Calculated properties

| Formula | Symmetry | System | Method | Remark | Result | experimental value |
|---|---|---|---|---|---|---|
| CuMn2Se4 | Fd-3m | spins tetrahedral | WC | - | net spin moment 0.00 Bohr magnetons per atom | - |
| Al$_{2}$MgSe$_{2}$S$_{2}$ | C2, #5 | - | r2SCAN | - | incompressibility 45 GPa | - |
| GeSi$_{2}$ | Cmcm, #63 | - | PBEsol | - | ΔE$_{f}$ 0.35 eV/atom | - |
| In$_{3}$Nb$_{5}$ | Cmmm, #65 | at the lattice parameters of Hf$_{5}$In$_{3}$ | PBEsol | - | avg. NN distance r$_{NN}$ 3.040 Å; Nb-site bond length averaged over the 12 nearest neighbours 3.092 Å | - |
| Fe3CoNi8 | Cmmm | +1% biaxial strain in the (001) plane | PBEsol | - | maximum first-shell Fe–neighbour separation r$_{max}$ 2.488 Å; ε$_{⊥}$ (normal to the (001) plane) -1.112 % | - |
| IrCu4Ag | P3m1 | - | AM05 | doubtful: the average over energy may be far from the value at the Fermi level itself, and can even change the other way | density of states within about 0.2 eV of the Fermi energy 0.535 states/eV per atom | - |
| TaTiZr$_{4}$N$_{6}$ | Amm2, #38 | +1% isotropic strain within the (100) plane | PBEsol | - | density of states within about 0.4 eV of the Fermi energy 0.325 states/eV per atom; strain energy 3.916 meV atom⁻¹; mean in-plane stress (negative in compression) 5.801 GPa | - |
| In$_{4}$Se$_{3}$ | Pnnm, #58 | - | HSE06 | - | average volume per atom 28.7 A^3/atom | - |
| Y3MoO6 | R-3 | +2% biaxial strain in the (10-10) plane | PBEsol | doubtful: a missing or small moment may come from starting with too little spin, or none | calculated band-gap energy 0.00 eV | - |
| Ba2CN2Cl2 | C2/m | - | PBEsol | - | lowest zone-centre optic mode frequency (negative when imaginary) 67.00 cm^-1 | - |
| Ni$_{4}$ZrHf$_{2}$Ge$_{2}$Si$_{2}$ | Immm, #71 | - | PBEsol | - | θ$_{D}$ from elastic constants 471.0 K | - |
| CsCl-type AgSc | - | - | PET-OMAD-S (machine-learned potential) | - | longitudinal sound velocity v$_{l}$ (polycrystalline) 4.421 km/s; polycrystalline shear wave velocity 2.213 km/s; θ$_{D}$ from elastic constants 275.4 K | - |
| BaSbH | P1, #1 | -1.5% isotropic strain within the (010) plane | SevenNet-0 (machine-learned potential) | - | average volume per atom 29.2 A^3/atom | - |
| zircon-type VLaO$_{4}$ | - | uniaxial [100] strain of -2% | PBEsol | doubtful | hole conductivity effective mass (directional harmonic mean) 1.422 mₑ | - |
| AlGa$_{7}$Te$_{2}$Se$_{6}$ | P3m1, #156 | - | LDA | - | hole conductivity effective mass (directional harmonic mean) 0.279 mₑ | - |
| WMoRu2 | P4/mmm | - | r2SCAN | - | average volume per atom 14.7 A^3/atom | - |
| C14H6Mn2O6 | P-1 | at 6 GPa | HSE06+D3 | - | calculated direct band gap 4.011 eV | - |
| Mg3La2O6 | R3m | - | PBEsol | doubtful: the cell is unstable against strain in DFT | Hill-averaged shear modulus G$_{H}$ 21.91 GPa; Young's modulus (Voigt–Reuss–Hill average) 61.40 GPa; stiffness matrix element C11 136.7 GPa; stiffness matrix element C12 90.08 GPa; stiffness matrix element C13 76.83 GPa; stiffness matrix element C33 173.1 GPa | - |
| Cu$_{2}$O | Pn$\bar{3}$m, #224 | sheared by +6.75% between the [110] and [001] axes | DD-r2SCANH | - | calculated band-gap energy 1.72 eV | unstrained Cu2O (Pn-3m): band gap 2.0 eV (0 K) |
| Ru$_{12}$Mo | Im$\bar{3}$, #204 | at the lattice parameters of MoAl$_{12}$ | LDA | - | calculated band-gap energy 0.00 eV | - |
| NiCu$_{2}$Ir | I4/mmm, #139 | - | r2SCAN | - | D$_{calc}$ 12.97 g/cm^3; avg. NN distance r$_{NN}$ 2.565 Å; lattice parameter a 3.628 Å; lattice parameter c 7.354 Å; Cu-site bond length averaged over the 12 nearest neighbours 2.577 Å | - |
| ZnS | P3m1, #156 | +1% isotropic strain within the (10$\bar{1}$0) plane | HSE06 | - | calculated direct band gap 3.293 eV | unstrained ZnS (zinc blende, F-43m): band gap 3.68 eV (direct, bulk) |
| ZnPb$_{2}$CdO$_{4}$ | Imm2, #44 | at 5 gigapascals | HSE06 | - | conduction-band effective mass 0.24 mₑ | - |
| Ga$_{2}$Se$_{3}$ | P6$_{1}$, #169 | at the lattice parameters of Ga$_{2}$S$_{3}$ | GW (G0W0@r2SCAN) | - | calculated direct band gap 2.323 eV | unstrained Ga2Se3 (α, sphalerite, F-43m): smallest direct gap 2.1 eV |